Calculated properties

HfZrO4 (space group Pc) was studied in DFT (r2SCAN) (remark: doubtful: it includes the strain energy of another functional's geometry), where its ΔH_mix relative to HfO₂ (P21/c) and ZrO₂ (P21/c) equals 1.364 meV per atom.